First-principles data

1. TaRe2C (space group I4/mmm): r²SCAN crystal density 17.80 g/cm^3, energy above the convex hull of competing phases 126 meV per atom, cohesive energy per atom 7.82 eV atom⁻¹, D(EF) 0.51 per eV per atom